DFT results

rhombohedral Al₁₂HfMg₁₆ in R3m, No. 160 / r²SCAN / nearest-neighbour spacing d(Al–Al): 2.64 Å / shortest Mg–Al distance: 2.81 Å / nearest-neighbour spacing d(Mg–Mg): 3.01 Å / shortest Mg–Hf distance: 3.02 Å